ordered PbSe0.375Te0.5S0.125 in Pm by vdW-DF3-opt1 (remark: doubtful: it includes the strain energy of another functional's geometry) => energy relative to the composition-weighted average of Pb8Se3Te5 and Pb8Se3S5 in their P2/m forms 17.24 meV/atom